Calculated properties

InGa2B2As5 (R3m), at 6 GPa by GGA-PBEsol (remark: without LO-TO splitting) => maximum zone-center phonon frequency (no LO-TO splitting) 643 1/cm
Sc2SbAsO6 (R3m, rhombohedral), biaxially strained by +1.6% in the (10-10) plane by PET-OMat-S+D3(BJ) (machine-learned potential) (remark: without LO-TO splitting) => maximum zone-center phonon frequency (no LO-TO splitting) 732 1/cm
GaSbAs2 (R-3m, rhombohedral), lattice parameters set to GaAlAs2 values by HSE (remark: without LO-TO splitting) => maximum zone-center phonon frequency (no LO-TO splitting) 218 1/cm
RhAsTe (P213) by GGA-PBEsol (remark: without LO-TO splitting) => maximum zone-center phonon frequency (no LO-TO splitting) 250 1/cm
OsOBr2 (Immm), on the lattice of OsOCl2 by r2SCAN+D3(BJ) (remark: without LO-TO splitting) => maximum zone-center phonon frequency (no LO-TO splitting) 868 1/cm
In5Ga2As3P4 (R3m) by r²SCAN (remark: without LO-TO splitting) => maximum zone-center phonon frequency (no LO-TO splitting) 360 1/cm
L10 NiFe (P4/mmm), +1.2% shear strain between [001] and [100] by r²SCAN (remark: without LO-TO splitting) => maximum zone-center phonon frequency (no LO-TO splitting) 307 1/cm
Zn3Sc2Os (P4/mmm, tetragonal) by r²SCAN (remark: without LO-TO splitting) => maximum zone-center phonon frequency (no LO-TO splitting) 325 1/cm